Calculated properties

AlB2-type CrB₂ in P6/mmm, (112̄0) surface plane, 4.4 Å thick layer; DFT (PBEsol); specific surface energy: 2.93 J/m^2
Zn₂AuMn in P4/mmm, (110) surface plane, 5.9 Å thick layer; DFT (PBEsol); specific surface energy: 1.45 J/m^2
Cu₂Sn₄CdCaO₈ in I4mm; PBE+D3(BJ); atomic volume: 14.8 Å³/atom
GaTe, neutral Ga-on-Te antisite in a sheet, 36-atom cell, Te-rich; PET-OMat-S (machine-learned potential); formation enthalpy: 2.66 eV